Computed values

When a free-standing 1.2 nm thick (10-10) film of NbSi2 (P6222) (17 atomic layers, both faces Si-terminated and cut 0.66 Å above the next Si layer, 300 K, current along [1-210], by projection on atomic spheres) is calculated with r²SCAN, the share of the ballistic conductance (layer 1 from the top, Si) is 7.5 %, the share of the ballistic conductance (layer 2 from the top, Si) is 1.1 %, the share of the ballistic conductance (layer 3 from the top, Nb) is 22.4 %, the share of the ballistic conductance (layer 4 from the top, Si) is 1.6 %, the share of the ballistic conductance (layer 5 from the top, Si) is 1.1 % and the share of the ballistic conductance (layer 6 from the top, Nb) is 8.4 %.
When the reaction HfCpCl3* → Hf(cyclo[CCHCHCHCH])Cl3* + H* on Si-terminated HfSi(210) (axes b < c < a) is calculated with harmonic transition-state theory on r2SCAN+rVV10//rev-vdW-DF2 (remark: the same calculation in rev-vdW-DF2 missed its lab check on barriers; an adsorbate's ring lies on the surface, and has nearly left its metal; the barrier may be too low, as DFT didn't follow the whole path), the log10 of the backward rate constant in s⁻¹ (300 °C, per site at unit coverages) is 6.5.
When Ca-Nb co-doped wurtzite GaN with 8.33% Ca and 4.17% Nb on the cation sites (stress-free, Ga42Ca4Nb2N48 SQS supercell, one configuration) is calculated with LDA (remark: not checked against measurements), the electromechanical coupling kt² is 3.3 %.
We ran r2SCAN ΔSCF on HSE06 geometries on an In atom (bonded to 7 O at 2.19 to 2.47 Å; bonded to the added O; 5.4 Å into the amorphous InGa3Zn2O8 from the other interface) at interstitial O (charge -2; 6.5 Å into the amorphous InGa3Zn2O8 from the interface) in a stack of amorphous Al2O3 on an amorphous InGa3Zn2O8 substrate (remark: atoms' shifts narrowly missed their lab check; one small model of the interface; includes a wider rearrangement of the stack; atoms move off their sites) and found that its core-level In 3d binding-energy shift (relative to the same atom without the defect) is -0.42 eV.
When Hg on Ti's site in rutile TiO2 (P42/mnm) (net spin 0 μB at charge 0 and 1 μB at charge -1, in a metastable form at charge -1) is calculated with DD-r2SCAN (remark: one charge is never the lowest (negative U); depends on the cell's size), the mass-weighted displacement ΔQ between the charge states (0/-1) is 1.51 amu^½ Å and the largest displacement of an atom between the charge states (0/-1) is 0.09 Å.
When the Ta_{Ga} defect in zincblende gallium phosphide (F-43m) (μ_tot(q = +1) = 1 μB, μ_tot(q = 0) = 2 μB) is calculated with HISS (remark: such barriers missed their lab check, and real ones can be far lower), the Marcus capture barrier (hole capture at charge 0) is 1.31 eV.
When a single Pd adatom at a close-packed step of Mo(110) is calculated with transition-state theory on PBEsol with r2SCAN+rVV10's prefactor (remark: the same calculation in r2SCAN+rVV10 missed its lab check on barriers), the rate per path of descending the step by a hop (25 °C) is 0.016 s⁻¹, the rate per path of descending the step by a hop (100 °C) is 10 s⁻¹, the rate per path of descending the step by a hop (250 °C) is 16000 s⁻¹ and the rate per path of descending the step by a hop (400 °C) is 970000 s⁻¹.
We ran DD-PBE0 on HSE06 geometries on the Pd_{Ga} defect in wurtzite gallium nitride (P6_3mc) (charge +1, spin 1, about C3v symmetry, nucleus: Ga with 4 N at 1.93 to 1.98 Å, 3.18 Å from the atom with the most spin, mean of 3 alike) (remark: the isotropic part lacks core polarization) and found that its isotropic ⁶⁹Ga hyperfine coupling a is -17.2 MHz and its axial ⁶⁹Ga hyperfine coupling b (A∥ = a + 2b) is 0.47 MHz.